Computed values

* cesium bismuth telluride (CsBiTe₂) in R3̄m, no. 166: AFQMC on cohesion (with the RPA's size correction) AFQMC cohesive energy 2.71 eV atom⁻¹, correlation share of E_coh 65 %